Calculations on Ir6Al2B [Fm-3m] with DFT-r2SCAN yield a formation energy from the elements of -0.44 eV per atom. Calculations on orthorhombic GeNiSc [Pnma] with r²SCAN+rVV10 yield a V/N of 15.2 Å^3/atom. With DFT-r2SCAN, we obtain for the (111) orthorhombic B₄La₂Rh₄Ru surface [Fmmm] a work function φ of 3.11 eV. Calculations on Fe9Ti7O24 [P1] with r²SCAN+U yield a V/N of 10.5 Å^3/atom.